Calculated properties

CoNi (Pnma) by PBEsol => net magnetization 1.2 μB per atom [lab value: Co0.5Ni0.5 (alloy, fcc, Fm-3m): saturation moment per atom 1.173 μB (298 K)]
Al2Te2S (P6_1) by r2SCAN+rVV10 => net magnetization 0.0 μB per atom